Calculated properties

(-111)-oriented monoclinic ZrO$_{2}$ after surface hydroxylation (4.5 × 10¹⁴ OH/cm² in bridging sites), surface Zr atom (bonded to 6 O, and to N of the adsorbate; 1.2 Å below the adsorbate-free surface's top heavy atom) beside the adsorbed product of the step O-Zr(NEtMe)3* + H2O → O-Zr(NEtMe)2(OH)* + HNEtMe (earlier: Zr(NEtMe)4 binds at O-H and loses NEtMe as HNEtMe), coverage 0.75 per nm² by r²SCAN ΔSCF on r²SCAN+rVV10 geometries (remark: its lab check passed, but had no case like this; the product may have lower forms; less sure for a transition metal in a compound) -> Zr 3d5/2 CLS relative to the substrate component 0.17 eV, initial-state contribution to the Zr 3d5/2 core-level shift relative to the substrate peak 0.20 eV, Zr 3d5/2 core-level shift from the substrate line (final-state part only) -0.03 eV